Vac(Ti)× in VTiTaC3 (vanadium titanium tantalum carbide) (space group P3m1, trigonal) (24-atom supercell, referenced to the pure elements) was studied in DFT-HSE06 (remark: doubtful: it includes the strain energy of another functional's geometry), where its formation enthalpy equals 7.31 eV. Within SOGGA, O(i)× in nickel monoaluminide (space group I4_1/amd, tetragonal) (36-atom simulation cell, Ni-rich chemical potentials) (remark: doubtful: it includes the strain energy of another functional's geometry) is found to have a formation enthalpy of -0.56 eV. Within DFT-r2SCAN, a neutral Pt vacancy in NbPtCu4 (space group F-43m) (24-atom cell, from the pure elements) is found to have a formation enthalpy of 3.59 eV. Within DFT-HSE06, V(Ge)× in Y3PtAl3Ge2 (yttrium platinum aluminum germanide) (space group P-62m, hexagonal) (27-atom supercell, referenced to the pure elements) (remark: doubtful: it includes the strain energy of another functional's geometry) is found to have a formation enthalpy of 2.20 eV.